Simulation summary

crystal & symmetry & case & method & result \\
\hline
AgInTe$_2$ & #160 & - & r2SCAN & lowest Γ-point phonon frequency excluding acoustic modes (imaginary reported as negative) 25.99 cm-1 \\
ScGeSbTe$_4$ & #160 & +1.5% (0001) biaxial strain & HSE06 & calculated bandgap 0.35 eV \\